Calculated properties

## oxygen interstitial close to the amorphous SiO2/amorphous InGaZnO4 interface, 1.1 Å into the amorphous InGaZnO4 from interface 2, bonded to 3 In at charge +2, bonded to 1 Ga + 2 Zn at charge -2
HSE06 results
remark: one site in one model; shallow levels aren't counted; the defect moves or rebonds away from this site
equilibrium trap charge state with E_F at E_v of a-InGaZnO4: 2 e
q at E_F = E_CBM of amorphous InGaZnO4: -2 e

## N_O + F near the interface of amorphous Al2O3 on amorphous InGaZnO4, 2.5 Å into the amorphous InGaZnO4 from interface 1
TASK results
remark: one site in one model; shallow levels aren't counted; includes a wider rearrangement of the stack
equilibrium trap charge state with E_F at E_v of a-InGaZnO4: 2 e
q at E_F = E_CBM of amorphous InGaZnO4: -2 e